DFT-PBEsol predicts that tetragonal silver mercury indium sulfide AgHg2InS4 (I-42m) has a formation energy of -0.30 eV per atom.
DFT-PBEsol gives the (11-20) surface of trigonal zirconium titanium niobium nitride ZrTiNb2N4 (P3m1) (slab thickness = 4.5 Å) a density of states within about 0.2 eV of the Fermi level of 0.712 states/eV per atom.
PBEsol+SOC gives tetragonal cobalt palladium silicide CoPdSi (P4/nmm) a density of states within about 0.2 eV of the Fermi level of 0.739 states/eV per atom.
DFT-PBEsol gives orthorhombic BiAsSe (Pnma) a density of states within about 0.4 eV of the Fermi level of 0.122 states/eV per atom.
DFT (r2SCAN) predicts that Hf substituting for Zr (8-fold site) in ZrNiCuAl (P-6m2) (1 in 8) has a lattice constant a of 4.140 Å, a lattice constant c of 7.993 Å, a mean distance from the doped site to its 8 nearest neighbours of 2.692 Å and a change in volume per atom of -0.242 %.
PBEsol+DMFT predicts that the (001) surface of MoNiP (Pnma) (10.4 Å film) has a largest lasting moment of a d shell in the paramagnet of 0.258 μB, a largest instantaneous moment of a d shell of 1.815 μB and a mass enhancement of the quasiparticles of 1.215.
vdW-DF-C09 gives a neutral O vacancy (V_O) in tetragonal barium bismuth oxide Ba6Bi3O2 (I4/mmm) (supercell of 33 atoms) a density of states within about 0.4 eV of the Fermi level of 0.452 states/eV per atom.
hybrid DFT (HSE06) predicts that substitutional Zr on the Hf site (Zr_Hf) in tetragonal intermetallic HfNiAl5 (P4/mmm) (1 out of 4) (remark: doubtful: it includes the strain energy of another functional's geometry) has a substitution energy of -0.47 eV.
PET-OMAD-S (machine-learned potential) gives the (001) surface of orthorhombic intermetallic BaRhIn2 (Cmcm) (slab thickness = 8.0 Å) a surface energy of 0.83 J/m².
DFT (r2SCAN) predicts that tetragonal intermetallic Co5CuGa4 (P4/mmm) (remark: doubtful) has a volume of 11.6 Å³ per atom.
DFT (r2SCAN) predicts that the (10-10) surface of hexagonal intermetallic MoNi5 (P-62m) (slab thickness = 15.1 Å) has a work function of 4.79 eV.
DFT-PBEsol gives the (110) surface of monoclinic Ga2Si2O7 (C2/m) (slab thickness = 4.8 Å) a surface energy of 0.73 J/m².
PET-OMat-S (machine-learned potential) gives the (100) surface of orthorhombic intermetallic WRhPt (Imm2) (slab thickness = 4.1 Å) a surface energy of 2.52 J/m².
r2SCAN+rVV10 gives the (110) surface of tetragonal intermetallic MoNiAu2 (P4mm) (slab thickness = 3.9 Å) a surface energy of 1.95 J/m².
HSE12s predicts that monoclinic Ga6N3P2As (Pm) has a density of states within about 0.4 eV of the Fermi level of 0.011 states/eV per atom.
DFT-PBEsol gives CaNbBi2O8 (Cmmm) a density of states within about 0.4 eV of the Fermi level of 0.164 states/eV per atom, a shear modulus (Hill average) of 63.64 GPa, a Young's modulus (Hill average) of 165.7 GPa, a Poisson's ratio (Hill average) of 0.302, a longitudinal speed of sound in a polycrystal of 5.740 km/s and a transverse speed of sound in a polycrystal of 3.059 km/s.